formula & space group & functional & calculated band gap [eV] \\
\hline
Ag$_2$CdSiTeS$_3$ & No. 8 & HSE & 1.50 \\